{"formula": "molybdomenite (lead selenite)", "xc": "r²SCAN", "ΔE_f [eV per atom]": -1.1, "expt.": "formation enthalpy -127.3 kcal/mol (298 K)"}
{"formula": "GaCr2N", "sg": "P63/mmc, no. 194", "xc": "r2SCAN+rVV10", "ΔE_f [eV per atom]": -0.5}
{"formula": "Ta2ZrMgO8", "sg": "C2/c, no. 15", "xc": "r²SCAN", "ΔE_f [eV per atom]": -3.3}
{"formula": "Na2S2O7", "sg": "P-1", "xc": "r²SCAN", "ΔE_f [eV per atom]": -1.7, "expt.": "formation enthalpy -1925.1 kJ/mol, or -1.8138 eV/atom (298 K)"}